Computed values

crystal, space group, system, method, remark, result
scandium–hafnium neutral-atom pair in isolation, -, "lowest electronic state found, head-on collision, by centre-of-mass energy", scalar-relativistic CCSD(T), "not checked against measurements; lacks spin-orbit coupling, which matters here", distance of closest approach (at 10 eV) 1.581 Å; distance of closest approach (at 30 eV) 1.347 Å
Si substituting for Co at the coincidence interface of Si-terminated CoSi2(111) with Ta-terminated WC-type TaN(0001), -, "one antisite atom per 0.86 nm², matched at 7:12 surface cells, rotated by 10.9°, TaN strained by -2.2% and -2.2%", RPBE, "the same calculation in r2SCAN missed its lab check; an idealized interface, with no sites tried inside the TaN; the conductor would break within itself first", Rice-Wang change in the work of separation per antisite atom (negative if embrittling) (antisite atom on the TaN fracture surface) -0.04 eV
gas-phase silylation SiH(N(CH3)2)3 + SiH4 → CH3N(CH3)Si(N(CH3)2)(SiH3)N(CH3)CH3 + H2, -, -, transition-state theory with Eckart tunneling on r²SCAN-D4//ωB97X-D3(BJ), not checked against measurements, "log10 of the rate constant in cm³ molecule⁻¹ s⁻¹ (100 °C, high-pressure limit) -49.1; log10 of the rate constant in cm³ molecule⁻¹ s⁻¹ (200 °C, high-pressure limit) -41.8; log10 of the rate constant in cm³ molecule⁻¹ s⁻¹ (300 °C, high-pressure limit) -37.0; log10 of the rate constant in cm³ molecule⁻¹ s⁻¹ (400 °C, high-pressure limit) -33.5"
PtCu3, Pm-3m, -, r²SCAN + spin-orbit coupling, not checked against measurements, product ρλ of resistivity and mean free path (constant mean free path) 8.89 ×10⁻¹⁶ Ω m²
reaction Cu(cod)* + O* → Cu(cyclo[CH2CH2CHCHCH2CHCHCH])* + OH* on Cu(111), -, "cod: 1,5-cyclooctadiene", harmonic transition-state theory on RPBE//rev-vdW-DF2, a lower minimum lies just before the saddle, "log10 of the forward rate constant in s⁻¹ (200 °C, per site at unit coverages) 5.5; log10 of the forward rate constant in s⁻¹ (300 °C, per site at unit coverages) 6.8; log10 of the forward rate constant in s⁻¹ (400 °C, per site at unit coverages) 7.7"
the gas-phase dissociative electron attachment e⁻ + CH2ClBr → CHClBr + H⁻, -, -, ωB97M-V//ωB97X-D3(BJ), not checked against measurements, thermochemical threshold energy at 0 K 3.32 eV
Al, "Fm-3m, #225", substitutional cobalt dopant, RPBE + defect scattering theory, -, residual resistivity in the dilute limit 3.50 μΩ cm per at.%
0.5 ML O(3-fold hollow)/Mo(110)-(2×1), -, "C atom (bonded to 2 C and S) of intact adsorbed PhSH, coverage 0.89 per nm²", PBEsol ΔSCF on r²SCAN+rVV10 geometries, "its lab check passed, but had no case like this", "core-level C 1s binding energy (from the Fermi level, calibrated to one measured line) 285.13 eV"